Calculated properties

compound & case & theory & remark & result \\
\hline
isolated system of one neutral scandium atom and one neutral ruthenium atom & lowest electronic state found, head-on collision, by centre-of-mass energy & scalar-relativistic LDA & not checked against measurements & closest-approach distance at 1000 eV 0.581 Å; closest-approach distance at 3000 eV 0.3992 Å \\
isolated system of one neutral manganese atom and one neutral tin atom & lowest electronic state found, head-on collision, by centre-of-mass energy & scalar-relativistic PBE0 & not checked against measurements & closest-approach distance at 1000 eV 0.612 Å; closest-approach distance at 3000 eV 0.4347 Å \\
isolated system of one neutral potassium atom and one neutral cadmium atom & lowest electronic state found, head-on collision, by centre-of-mass energy & scalar-relativistic LDA & not checked against measurements & closest-approach distance at 1 eV 2.452 Å; closest-approach distance at 3 eV 2.115 Å; closest-approach distance at 10 eV 1.712 Å; closest-approach distance at 30 eV 1.393 Å; closest-approach distance at 100 eV 1.074 Å; closest-approach distance at 300 eV 0.820 Å \\
Rh–Rh pair (neutral atoms, isolated) & lowest electronic state found, head-on collision, by centre-of-mass energy & scalar-relativistic MP2 & not checked against measurements & closest-approach distance at 30 eV 1.354 Å; closest-approach distance at 100 eV 1.127 Å; closest-approach distance at 300 eV 0.913 Å; closest-approach distance at 3000 eV 0.4945 Å \\